HSE06 ΔSCF on r2SCAN geometries predicts that a Ga atom (neighbours O at 1.82, 1.85 and 1.85 Å; H at 1.66 Å; nearest metal Zn at 3.02 Å; 1.66 Å from the defect) at an O vacancy holding two H (charge +2; as one H on metal and a hydroxyl; the missing O was bonded to 1 In, 1 Ga and 1 Zn; nearest metals In at 2.0 Å, Ga at 2.0 Å, Zn at 2.5 Å, Zn at 2.9 Å and Ga at 2.9 Å) in amorphous InGaZnO4 (cooled at 3 K/ps) (remark: not checked against measurements; a learned potential made the glass; without the cell's charged background, about 0.2 eV higher per unit of positive charge) has a Ga 2p core-level shift (CLS) from the mean Ga binding energy in the pristine film of 0.40 eV.